Calculations on trigonal ordered Ga0.5Al0.5N in P3m1 (ε_[0001] = +2%, uniaxial) with DFT (LDA) yield a calculated band gap of 2.56 eV.
Calculations on ScGa3O6 in Cm (+1.6% biaxial strain in the (001) plane) with GFN1-xTB (tight binding) yield a V/N of 10.6 Å³/atom.